MACE-MPA-0 (machine-learned potential) run on C3 Si5 (space group Amm2, orthorhombic), P = 8 GPa finished: volume = 11.7 Å³/atom
r2SCAN+D4 run on Ag2 Al1 Ga1 S4 (space group I4̄, tetragonal) finished: mean electronic relative permittivity = 5.715, long-wavelength refractive index (mean over directions) = 2.391, birefringence (extraordinary less ordinary index) = -0.068